Simulation summary

| Compound | Case | Functional | Remark | Core-level C 1s binding-energy shift (relative to C bonded to H, 2 C and Y in gaseous YCp3) [eV] |
|---|---|---|---|---|
| (101) face of alpha-cristobalite SiO2 carrying 4.9 hydroxyls per square nanometre as single silanols | C atom (in C10H10Y; bonded to H, 2 C and Y; one of 10 alike) of the adsorbed product of the step O-H* + YCp3 → O-Y(C5H5)2* + CpH, surface concentration Γ = 0.61 nm⁻² | HSE06 ΔSCF on r²SCAN+rVV10 geometries | not checked against measurements; the product may have lower forms | -0.31 |